DFT results

Q: What does r2SCAN give for the O atom (of those within 4 Å) whose 1s level changes most at an O vacancy holding one H (charge -1; with two electrons trapped on metals) in amorphous In-Zn-O with In:Zn = 1:2 (remark: such values missed their lab check; a learned potential made the glass; most sites may ionize in a larger cell; most sites are probably less stable than at charge +1)?
A: The ¹⁷O NMR quadrupolar coupling magnitude abs(C_Q), averaged over 4 sites is 2.99 MHz, the lowest absolute value of C_Q(¹⁷O) across 4 sites is 1.48 MHz, the upper end of the range of ¹⁷O C_Q magnitudes across 4 sites is 4.93 MHz and the spread (1 s.d.) in the absolute value of the nuclear quadrupole coupling constant C_Q of ¹⁷O among 4 sites is 1.45 MHz.